DFT results

crystal & space group & case & functional & remark & result \\
\hline
missing O atom near the interface of amorphous SiO2 with amorphous InGaZnO4 & - & in the amorphous InGaZnO4, 6.4 Å away from interface 1 & HISS & one site in one model; shallow levels aren't counted; a nearby site is lower; a lower state of another sort isn't counted; a lower structure may be missing & lowest-formation-energy charge state with the Fermi level at the valence band edge of amorphous InGaZnO4 2 e; q at EF = E_CBM of amorphous InGaZnO4 0.00 e \\
wurtzite AlN & P63mc & interstitial C, net spin 0 μB at charge +2 and 1 μB at charge +1, in a metastable form at charge +2 & DD-r²SCAN & other motions may carry the capture; the carrier changes its orbital on the way; one vibration describes it poorly; such barriers missed their lab check, and real ones can be far lower & Marcus electron-capture barrier, q = +2 1.14 eV \\
(Ga, P) co-doped anatase TiO2 (1 Ga_Ti + 1 P_Ti in 16 f.u.) & - & lowest-energy configuration found, relaxed to zero stress, space group P1, parent anatase axes with a ≤ b, single domain at 0 K and constant strain & LDA & the same calculation in r2SCAN+rVV10 missed its lab check; the cell is polar, so this may be a frozen ferroelectric's response & directionally averaged static relative permittivity εr 36.8; static dielectric constant ε0 in the a direction 45.5; static relative permittivity along the b axis 42.4; static permittivity parallel to the c axis 22.3 \\
F on the clean (-111) surface of monoclinic ZrO2 & - & adsorbate loading of 0.75 per nm² & rev-vdW-DF2//r²SCAN+rVV10 & not checked against measurements & ΔE_ads (negative means binding) -3.12 eV; adsorption energy E_ads, with ½ E(F2) as the adsorbate reference -1.94 eV \\